{"formula": "Au4CuGa", "sg": "Cmmm", "case": "(010) surface, 5.4 Å film", "xc": "DFT-r2SCAN", "surface formation energy [J m-2]": 0.89}
{"formula": "BaPtPdAl2", "sg": "Cmme", "case": "(110) surface, 8.9 Å film", "xc": "HISS", "remark": "doubtful: it includes the strain energy of another functional's geometry", "surface formation energy [J m-2]": 0.84}
{"formula": "hexagonal KSrBi intermetallic", "sg": "P63/mmc", "case": "(10-10)-oriented surface, thickness t = 20.4 Å", "xc": "WC", "surface formation energy [J m-2]": 0.90}
{"formula": "Bi3GaO6", "sg": "P21/c", "case": "(001) surface, 12.2 Å film", "xc": "DFT (LDA)", "remark": "doubtful: it includes the strain energy of another functional's geometry", "surface formation energy [J m-2]": 1.12}
{"formula": "4H hexagonal silver(10-11)", "case": "thickness t = 11.4 Å", "xc": "EAM (force field)", "surface formation energy [J m-2]": 0.68, "experimental value": "Ag (Fm-3m): mean surface energy 1.14 J/m² (crystal-vapour)"}
{"formula": "monoclinic Y2Fe2CSn2(010)", "sg": "C2/m", "case": "thickness t = 6.1 Å", "xc": "DFT-r2SCAN", "remark": "doubtful", "surface formation energy [J m-2]": 1.39}
{"formula": "tetragonal NiCu2AsS4(100)", "sg": "I-42m", "case": "thickness t = 5.2 Å", "xc": "DFT-r2SCAN", "surface formation energy [J m-2]": 0.52}
{"formula": "monoclinic Cd2PbSeTe2(010)", "sg": "Cm", "case": "thickness t = 6.8 Å", "xc": "r2SCAN+SOC", "remark": "doubtful: it includes the strain energy of another functional's geometry", "surface formation energy [J m-2]": 0.24}
{"formula": "tetragonal yttrium germanide YGe(001)", "sg": "I41/amd", "case": "thickness t = 5.3 Å", "xc": "r2SCAN+rVV10", "remark": "doubtful: it includes the strain energy of another functional's geometry", "surface formation energy [J m-2]": 1.12}
{"formula": "tetragonal NiAuIn4 intermetallic", "sg": "P4/mmm", "case": "(101)-oriented surface, thickness t = 14.6 Å", "xc": "r2SCAN+rVV10", "surface formation energy [J m-2]": 1.03}
{"formula": "monoclinic magnesium iridium phosphide MgIrP(010)", "sg": "P21/c", "case": "thickness t = 5.2 Å", "xc": "PET-MAD-S 1.6 (machine-learned potential)", "surface formation energy [J m-2]": 1.46}
{"formula": "trigonal tin mercury sulfide SnHgS2(11-20)", "sg": "P-3m1", "case": "thickness t = 10.9 Å", "xc": "DFT-HSE06", "remark": "doubtful: it includes the strain energy of another functional's geometry", "surface formation energy [J m-2]": 0.32}